| formula | symmetry | case | method | remark | result |
|---|---|---|---|---|---|
| 2H-lead iodide | - | free holes | r²SCAN with spin–orbit coupling | - | Seebeck coefficient (1e+18 cm⁻³ doping, 600 K) 670 μV/K; Seebeck coefficient (1e+19 cm⁻³ doping, 600 K) 474 μV/K; Seebeck coefficient (1e+20 cm⁻³ doping, 600 K) 292 μV/K; Seebeck coefficient (1e+21 cm⁻³ doping, 600 K) 143 μV/K |
| Sr2ZnF6 | Cmce | electrons | r²SCAN with spin–orbit coupling | - | Seebeck coefficient (1e+18 cm⁻³ doping, 300 K) -435 μV/K; Seebeck coefficient (1e+19 cm⁻³ doping, 300 K) -242 μV/K; Seebeck coefficient (1e+20 cm⁻³ doping, 300 K) -86 μV/K; Seebeck coefficient (1e+21 cm⁻³ doping, 300 K) -21 μV/K |
| TlLuS2 | R-3m | - | r²SCAN with spin–orbit coupling | - | Seebeck coefficient along a at zero doping and T = 900 K 5 μV/K; intrinsic c-axis thermopower at 900 K 430 μV/K |
| orthorhombic CaGe2O5 | - | - | DFT-r2SCAN | - | highest polar longitudinal optical phonon frequency 789 cm^-1 |
| RbLaS2 | R-3m | - | r²SCAN+rVV10 | - | rms vibrational amplitude of rubidium along a single axis at T = 298 K 0.129 Å; rms vibrational amplitude of lanthanum along a single axis at T = 298 K 0.091 Å; rms vibrational amplitude of sulfur along a single axis at T = 298 K 0.102 Å |
| CrSiSe3 | R-3 | - | r²SCAN+rVV10 | without LO-TO splitting | highest phonon wavenumber at q = 0 (without LO–TO splitting) 576 cm^-1 |
| lutetium manganite | #62 | at 300 K | r²SCAN+U | - | single-grain lattice thermal conductivity κ_l (a axis, 100 nm grain) 2.8 W/(m·K); b-axis lattice thermal conductivity of a single 100 nm grain 3.9 W/(m·K); intragranular κ_lat along the c axis (grain size 100 nm) 3.4 W/(m·K) |
| SrMo2O2(P2O7)2 | #14 | at 600 K | r²SCAN+U | - | ω at 50% κ_ph accumulation (100 nm grains) 59 cm^-1; ω at 90% κ_ph accumulation (100 nm grains) 331 cm^-1 |
| Hg2SO4 | P2/c | - | r²SCAN+rVV10 | - | computed E_gap 2.37 eV |
| FeSb2O6 | P42/mnm | - | r²SCAN+U | - | rms displacement of Fe along c at 298 K 0.056 Å; r.m.s. amplitude of thermal vibration of Fe transverse to the c-axis at T = 298 K 0.069 Å; rms displacement of Sb along c at 298 K 0.046 Å; r.m.s. amplitude of thermal vibration of Sb transverse to the c-axis at T = 298 K 0.052 Å; rms displacement of O along c at 298 K 0.063 Å; r.m.s. amplitude of thermal vibration of O transverse to the c-axis at T = 298 K 0.078 Å |
| AgCrTeO6 | Cc | at 300 K | DFT-r2SCAN | - | median mean free path of heat carriers 30 nm; median phonon group velocity (heat-carrying modes) 2.7 km s⁻¹; thermal-conductivity-weighted median phonon lifetime 11 ps |
| Rb2Zn3S4 | #72 | at 300 K | DFT-r2SCAN | - | phonon frequency at which cumulative κ_lat reaches 50% of the total 40 cm^-1; phonon frequency at which cumulative κ_lat reaches 90% of the total 115 cm^-1 |
| In3GaN4 | Cm | - | r²SCAN with spin–orbit coupling | The undoped crystal's own electrons and holes change the coefficient by 10 μV/K or more up to 10¹⁹ per cm³ at 600 K and up to 10²⁰ at 900 K, and the second set's often at heavier doping and lower temperature too. Those values, of which some even have their sign reversed, hang on the gap, and on giving electrons and holes the same relaxation time. r2SCAN usually makes a gap too narrow. HSE06 gives these bands a gap of 1.02 eV | intrinsic S at room temperature along the principal axis with the smallest σ -495 μV/K; intrinsic S at T = 600 K along the principal axis with the smallest σ -234 μV/K; intrinsic S at T = 900 K along the principal axis with the smallest σ -158 μV/K |
| La2MnCuAs2O2 | P-4m2 | at 600 K | DFT-r2SCAN | - | median heat-carrier speed in the most thermally conductive direction 1.8 km s⁻¹; median phonon lifetime (heat-carrying modes, κ_max direction) 4.3 ps |
| wurtz-stannite Cu2HgSiS4 | - | - | DFT-r2SCAN | - | percentage lattice strain Δa/a at 1% volume dilatation 0.33; percentage b-axis strain at 1% volumetric strain 0.39; per cent change in c-axis length for a unit-cell volume change of 1 per cent 0.27 |
| C2H6O | Pc | - | r²SCAN+rVV10 | without LO-TO splitting | highest phonon wavenumber at q = 0 (without LO–TO splitting) 3310 cm^-1 |
| YCuO3 | Pnma | - | DFT-r2SCAN | - | rms vibrational amplitude of yttrium along a single axis at T = 298 K 0.067 Å; rms vibrational amplitude of copper along a single axis at T = 298 K 0.067 Å; rms vibrational amplitude of oxygen along a single axis at T = 298 K 0.077 Å |
| K2SrP4O12 | #82 | - | DFT-r2SCAN | - | total (electronic + ionic) dielectric constant 5.9 |
| Sr4AlMoO8 | #65 | - | r²SCAN+U | has imaginary modes | most negative vibrational frequency of the lattice -319 cm^-1; frequency of the highest phonon mode 835 cm^-1 |
| chalcostibite copper antimony disulfide | - | at 300 K | r²SCAN+rVV10 | - | single-grain lattice thermal conductivity κ_l (a axis, 100 nm grain) 2.0 W/(m·K); b-axis lattice thermal conductivity of a single 100 nm grain 2.9 W/(m·K); intragranular κ_lat along the c axis (grain size 100 nm) 1.1 W/(m·K) |
| potassium diuranate | #14 | - | DFT-r2SCAN | - | strongest IR peak position 757 cm^-1; band strength A of the most intense IR absorption 2160 km/mol; sum of IR intensities 9107 km/mol; highest polar longitudinal optical phonon frequency 876 cm^-1 |
| NbS2F2 | #2 | - | r²SCAN and r²SCAN+rVV10 | - | highest polar longitudinal optical phonon frequency 594 cm^-1 |
| Ba8Sb4H2O | #139 | - | r²SCAN+rVV10 and r²SCAN | - | average electronic dielectric constant 8.05 |
| Mg3In2S6 | #146 | free holes | r²SCAN with spin–orbit coupling | - | Seebeck coefficient (1e+18 cm⁻³ doping, 300 K) 618 μV/K; Seebeck coefficient (1e+19 cm⁻³ doping, 300 K) 420 μV/K; Seebeck coefficient (1e+20 cm⁻³ doping, 300 K) 229 μV/K; Seebeck coefficient (1e+21 cm⁻³ doping, 300 K) 78 μV/K |
| Y6MgSi2S14 | #143 | - | DFT-r2SCAN | - | maximum longitudinal piezoelectric stress coefficient 1.81 C m⁻²; maximum longitudinal piezoelectric coefficient d_33* 43.5 pC/N; highest shear-mode piezoelectric charge coefficient 48.3 pC/N; magnitude of the piezoelectric charge constant under hydrostatic pressure 8.1 pC/N; largest longitudinal open-circuit electric field per unit uniaxial stress 165 mV m/N; largest squared thickness coupling factor 17.9 % |
| TlVO2(SO4)·3H2O | P21 | holes | HSE06 with spin–orbit coupling | The holes are so heavy that they may hop rather than move in bands, which the calculation assumes | Seebeck coefficient (1e+18 cm⁻³ doping, 300 K) 774 μV/K; Seebeck coefficient (1e+19 cm⁻³ doping, 300 K) 576 μV/K; Seebeck coefficient (1e+20 cm⁻³ doping, 300 K) 378 μV/K; Seebeck coefficient (1e+21 cm⁻³ doping, 300 K) 181 μV/K |
| BiSc(BO3)2 | #148 | free holes | r²SCAN with spin–orbit coupling | - | Seebeck coefficient (1e+18 cm⁻³ doping, 300 K) 733 μV/K; Seebeck coefficient (1e+19 cm⁻³ doping, 300 K) 534 μV/K; Seebeck coefficient (1e+20 cm⁻³ doping, 300 K) 338 μV/K; Seebeck coefficient (1e+21 cm⁻³ doping, 300 K) 150 μV/K |
| TlTmS2 | #166 | at 300 K | r²SCAN+rVV10 | - | ω at 50% κ_ph accumulation (100 nm grains) 84 cm^-1; ω at 90% κ_ph accumulation (100 nm grains) 198 cm^-1 |
| Na4ScSbO6 | C2 | at 600 K | DFT-r2SCAN | - | phononic part of the thermal conductivity for heat flow along the crystallographic a axis 2.9 W/(m·K); κ_L,b 2.7 W/(m·K); κ_L,c 2.1 W/(m·K) |
| CdGaSbTe | #160 | free holes | r²SCAN with spin–orbit coupling | The undoped crystal's own electrons and holes change the coefficient by 10 μV/K or more up to 10¹⁸ per cm³ at 300 K, up to 10¹⁹ at 600 K and up to 10¹⁹ at 900 K, and the second set's often at heavier doping and lower temperature too. Those values, of which some even have their sign reversed, hang on the gap, and on giving electrons and holes the same relaxation time. r2SCAN usually makes a gap too narrow. HSE06 gives these bands a gap of 0.41 eV | (PF/τ)_max (300 K) 3.9 ×10¹⁰ W/(m K² s); (PF/τ)_max (600 K) 13 ×10¹⁰ W/(m K² s); (PF/τ)_max (900 K) 26 ×10¹⁰ W/(m K² s) |
| Si7C | #215 | free holes | r²SCAN with spin–orbit coupling | The undoped crystal's own electrons and holes change the coefficient by 10 μV/K or more up to 10²⁰ per cm³ at 300 K, up to 10²⁰ at 600 K and up to 10²⁰ at 900 K, and the second set's often at heavier doping and lower temperature too. Those values hang on the overlap, and on giving electrons and holes the same relaxation time. r2SCAN can close a real gap. HSE06 gives these bands a gap of 0.20 eV | maximum power factor per unit relaxation time (PF/τ) for Seebeck magnitudes ≥ 100 μV/K at 600 K 33 ×10¹⁰ W/(m K² s) |
| CaGaIrO6 | #163 | at 300 K | DFT-r2SCAN | - | ω at 50% κ_ph accumulation (100 nm grains) 64 cm^-1; ω at 90% κ_ph accumulation (100 nm grains) 171 cm^-1 |